Calculated properties

Formula & Symmetry & Theory & Result & measured \\
\hline
orthorhombic lithium indium disulfide & Pna2$_1$ & DFT-r2SCAN & theoretical density 3.37 g cm⁻³; decomposition energy (negative if stable) -64 meV/atom; crystal binding energy relative to isolated atoms 3.60 eV atom⁻¹ & density = 3.54 g/cm³ (orthorhombic) \\
monoclinic Li$_3$Al$_2$VO$_6$ & C2/m & DFT-r2SCAN & theoretical density 3.67 g cm⁻³; decomposition energy (negative if stable) 40 meV/atom; crystal binding energy relative to isolated atoms 5.60 eV atom⁻¹ & - \\
tetragonal Rb$_2$MgCl$_4$ & I4/mmm & r²SCAN+rVV10 & theoretical density 2.84 g cm⁻³; decomposition energy (negative if stable) -3 meV/atom; crystal binding energy relative to isolated atoms 3.56 eV atom⁻¹ & - \\
tetragonal FePd$_2$Pt$_5$ & I4/mmm & DFT-r2SCAN & theoretical density 17.33 g cm⁻³; decomposition energy (negative if stable) -11 meV/atom; crystal binding energy relative to isolated atoms 5.35 eV atom⁻¹; density of states at the Fermi level 0.79 per eV per atom & - \\
KNaSmTaO5 & P4/nmm & DFT-r2SCAN & theoretical density 5.90 g cm⁻³; decomposition energy (negative if stable) -9 meV/atom & - \\
ThZrC2 & R-3m & DFT-r2SCAN & theoretical density 8.97 g cm⁻³; crystal binding energy relative to isolated atoms 7.29 eV atom⁻¹; density of states at the Fermi level 0.155 per eV per atom & - \\
rock salt lanthanum monosulphide & - & DFT-r2SCAN & theoretical density 5.56 g cm⁻³; decomposition energy (negative if stable) -132 meV/atom; crystal binding energy relative to isolated atoms 5.88 eV atom⁻¹; density of states at the Fermi level 0.59 per eV per atom & density = 5.61 g/cm³ (x-ray), cohesive energy = 281 kcal/mol (298 K) \\
Sr3Rh8B6 & Fmmm & DFT-r2SCAN & theoretical density 8.05 g cm⁻³; decomposition energy (negative if stable) -2 meV/atom; crystal binding energy relative to isolated atoms 5.69 eV atom⁻¹; density of states at the Fermi level 0.27 per eV per atom & - \\